| Formula | System | Functional | Result |
|---|---|---|---|
| second transition state in the aqueous cleavage of the Ti-N bond of Ti(NH2)3-NHTi(NH2)3 (a cluster model of a nitrogen-rich nitride of Ti) by HF | 3 further explicit waters, etchant at 1 mol/L, a path on which the metal first binds the new group; at this point: Ti-N breaks | ωB97M-V/SMD//B3LYP-D4 | Ti-N Wiberg bond order (bond to the leaving group) 0.04; intrinsic atomic orbital charge on the central Ti 1.32 e; intrinsic atomic orbital charge on the leaving N -0.94 e |
| intermediate in the aqueous cleavage of the Ti-N bond of Ti(OH)3-NHTi(OH)3 (a cluster model of the oxidised surface of a nitride of Ti) by HCl | 3 further explicit waters, etchant at 1 mol/L, its parts already together, a path on which the metal first binds the new group; at this point: with the bond whole and a new group other than water on the metal | ωB97M-V/SMD//B3LYP-D4 | Ti-N Wiberg bond order (bond to the leaving group) 0.47; intrinsic atomic orbital charge on the central Ti 1.33 e; intrinsic atomic orbital charge on the leaving N -0.95 e; Ti-Cl Wiberg bond order (new bond) 0.67 |
| Ti(NH2)3–NHTi(NH2)3 in an aqueous environment | before any attack on the bond shown by the dash, its lowest tautomer has a proton moved | ωB97M-V/SMD//B3LYP-D4 | Ti-N Wiberg bond order (bond to the leaving group) 1.61; intrinsic atomic orbital charge on the central Ti 1.23 e; intrinsic atomic orbital charge on the leaving N -0.86 e; HOMO energy -8.664 eV; LUMO energy (may be a diffuse state) 0.564 eV |